First-principles data

Crystal; Case; Theory; Remark; Result
free-standing (100) slab of polar orthorhombic (Pca21) ZrO2 with 6 cation layers; 2 Al_Zr (top cation layer) + 1 V_O per 1×2 cell, cell area 51 Å², clean slab, polar axis ∥ [001]; one-shot HSE06 on r2SCAN+rVV10 orbitals and geometries; not checked against measurements; solution energy relative to corundum and monoclinic ZrO2 0.026 eV per Al
a free-standing (-111) film of 6 cation layers cut from monoclinic (P21/c) HfO2; 2×1 cell, bare, doped with 2 Al for Hf and 1 O vacancy per 87 Å² cell, dopants in the outermost cation layer; r2SCAN+rVV10; not checked against measurements; "solution energy relative to corundum and monoclinic HfO2 0.664 eV per Al; vacuum-level offset of the doped film minus that of the undoped film (dopant-side face relative to the opposite face) -0.46 eV"